Calculated properties

compound  case  functional  remark  Arrhenius activation energy of the gaseous product's desorption step, 250 °C [eV]  log10 of the desorption rate constant of the gaseous product in s⁻¹ at 250 °C
model SiOCH: methylated a-SiO2, 2.8 Si-CH3 nm⁻², 1.4 OH nm⁻²  reaction O-H* + Ru(EtCp)2 → O-Ru(EtCp)* + EtCpH (Ru(EtCp)2 = bis(ethylcyclopentadienyl)ruthenium) at a full inhibitor layer of bis(dimethylamino)dimethylsilane (bound by SiMe2(NMe2)2 + H* → SiC4H12N* + C2H7N; 0.7 per nm²), cell footprint 1.45 nm², gas pressure set to 10 Pa  transition-state theory on rev-vdW-DF2//r2SCAN+rVV10  not checked against measurements; one patch of a glass that a learned potential made; the slab may have a lower form; with estimated vibrations  1.32  6.5